Calculated properties

DFT-r2SCAN predicts that rhombohedral Zr-V-Ni compound Zr2VNi3 (R-3m) has a lattice constant a of 5.036 Å, a lattice constant c of 11.87 Å, a density of 7.823 g/cm³ and a mean distance to the nearest neighbour of 2.577 Å.
DFT-r2SCAN predicts that trigonal magnesium zinc telluride MgZn5Te6 (P3m1) has a lattice constant a of 4.348 Å, a lattice constant c of 21.57 Å, a density of 5.251 g/cm³ and a mean distance to the nearest neighbour of 2.660 Å.
HSE06+D3 gives bromoform (CHBr3) (P63) a lattice constant a of 6.460 Å, a lattice constant c of 7.355 Å, a density of 3.157 g/cm³, a mean distance to the nearest neighbour of 1.586 Å, a shortest distance from C to its first shell of neighbours of 1.084 Å and a longest distance from C to its first shell of neighbours of 1.084 Å.
DFT-r2SCAN predicts that tetragonal indium aluminum selenide In2AlSe4 (I-4) (-1.5% isotropic strain within the (001) plane) has a lattice constant a of 6.044 Å, a lattice constant c of 11.16 Å, a density of 4.662 g/cm³, a mean distance to the nearest neighbour of 2.486 Å, a shortest distance from In to its first shell of neighbours of 2.610 Å and a longest distance from In to its first shell of neighbours of 2.812 Å.